Calculated properties

At the DFT-PBEsol level, Fe4Pt3Ni (#47) shows a D(E) averaged from about 0.2 eV below to about 0.2 eV above EF of 0.694 states/eV per atom, a spin polarization near EF of -31.40 %, a largest local magnetic moment (spin contribution) of 2.836 μ_B, a magnetocrystalline anisotropy energy (positive for an easy axis) of -0.681 meV/atom, a magneto-crystalline anisotropy energy (MAE) per volume (positive values favour an easy axis) of -8.537 MJ/m³ and an orbital moment m_orb of the most strongly magnetic element of 0.058 μ_B. At the HSE03 level, Pt4CuAl3 (#10) shows a D(E) averaged from about 0.2 eV below to about 0.2 eV above EF of 0.232 states/eV per atom.